DFT results

amorphous form of InGaZnO4, O atom (bonded to 2 In and 1 Zn at 1.85 to 2.08 Å), defect-free, quenched sample 4; r²SCAN with semicore states (remark: such values missed their lab check; a learned potential made the glass); ¹⁷O C_Q 4.58 MHz